According to r2SCAN+rVV10, CsC8P [P21/m] has an E_form of 0.0 eV/atom.